Simulation summary

At the PBEsol level, the band of the skeletal bend at CH bonded to two C and Ru (2 modes per cell) at the reacting site before the step O-Ru(C5H5)(CO)2* + H2O → O-Ru(OH)(CO)2* + CpH (earlier: RuCpEt(CO)2 binds at O-H and loses Et as C2H6) on α-cristobalite SiO2(101) surface with 4.9 single silanol groups per nm² (1.6 nm² surface cell) (remark: such values missed their lab check in r2SCAN+rVV10) shows a harmonic wavenumber (intensity-weighted mean) of 601 cm-1.

At the PBEsol level, the band of the rock of NH2 bonded to Si (4 modes per cell) at the reacting site before the step N-H* + Hf(NMe2)4 → N-Hf(NMe2)3* + HNMe2 on β-Si3N4(10-10) with surface densities of 4.5 nm⁻² for NH2 and 4.5 nm⁻² for NH (1.3 nm² surface cell) (remark: such values missed their lab check in r2SCAN+rVV10) shows a harmonic wavenumber (intensity-weighted mean) of 926 cm-1.